Computed values

VGe<sub>3</sub> (Pm-3n) / PBEsol / magnetic moment: 0.4 Bohr magnetons per atom
ordered Ca<sub>0.5</sub>Sr<sub>0.5</sub>NbO<sub>3</sub> (P4/mmm) / LAK (remark: doubtful) / electronic density of states near the Fermi level (within about 0.2 eV): 0.254 states/eV per atom
open-framework elemental silicon (Si24), (100) biaxial strain, ε = -3% / spline MEAM (force field) / energy relative to the unstrained structure: 29.34 meV atom⁻¹ / avg. in-plane stress (+ = tension): -7.609 GPa
ordered Hg<sub>0.5</sub>Cd<sub>0.5</sub>S (P6<sub>3</sub>mc), under +0.75% shear between [0001] and [11-20] / PBEsol / energy relative to the unstrained structure: 0.056 meV atom⁻¹ / shear stress component: 0.103 GPa